When Sc2Hf3Zn2 in R3m, no. 160 is calculated with r2SCAN, the interband ε2 (0.5 eV) is 60, the interband ε2 (0.75 eV) is 48, the interband ε2 (1 eV) is 36, the interband ε2 (1.25 eV) is 28, the interband ε2 (1.5 eV) is 24 and the interband ε2 (2 eV) is 25.
We ran r2SCAN on Ca2Ag5Zn2 in P4/mmm and found that its interband ε2 (0.5 eV) is 97, its interband ε2 (0.75 eV) is 56, its interband ε2 (1 eV) is 36, its interband ε2 (1.25 eV) is 19, its interband ε2 (1.5 eV) is 15 and its interband ε2 (2 eV) is 7.2.
We ran r2SCAN on PdInBi in F-43m, no. 216 and found that its interband ε2 (3 eV) is 9.7 and its interband ε2 (5 eV) is 8.2.
We ran r2SCAN on YNiRhGa2 in P4/nmm, no. 129 and found that its interband ε2 (0.5 eV) is 70, its interband ε2 (0.75 eV) is 44, its interband ε2 (1 eV) is 35, its interband ε2 (1.25 eV) is 25, its interband ε2 (1.5 eV) is 20 and its interband ε2 (2 eV) is 17.
We ran r2SCAN on Ti3IrC in Imma and found that its interband ε2 (0.5 eV) is 40, its interband ε2 (0.75 eV) is 24, its interband ε2 (1 eV) is 27, its interband ε2 (1.25 eV) is 32, its interband ε2 (1.5 eV) is 24 and its interband ε2 (2 eV) is 19.
We ran r2SCAN on La6Pt13Al4 in Im-3m, no. 229 and found that its interband ε2 (3 eV) is 13 and its interband ε2 (5 eV) is 8.9.
We ran r2SCAN on ScHf2AgN in P4/mmm, no. 123 and found that its interband ε2 (3 eV) is 17 and its interband ε2 (5 eV) is 5.4.
When Sc2Rh4Pd2B in I4/mmm, no. 139 is calculated with r2SCAN, the interband ε2 (3 eV) is 20 and the interband ε2 (5 eV) is 8.6.
When Yb2Au3Sn2 in R-3m is calculated with r2SCAN, the interband ε2 (3 eV) is 10 and the interband ε2 (5 eV) is 6.8.
When SrY4Se5 in C2/m is calculated with r2SCAN+rVV10, the interband ε2 (0.5 eV) is 58, the interband ε2 (0.75 eV) is 40, the interband ε2 (1 eV) is 24, the interband ε2 (1.25 eV) is 9.4, the interband ε2 (1.5 eV) is 5.2 and the interband ε2 (2 eV) is 2.3.
When Ag3Zn2 in Fdd2, no. 43 is calculated with r2SCAN, the interband ε2 (3 eV) is 7.5 and the interband ε2 (5 eV) is 2.9.
We ran r2SCAN on Ba2Zn7In in P-4m2, no. 115 and found that its interband ε2 (3 eV) is 9.2 and its interband ε2 (5 eV) is 4.1.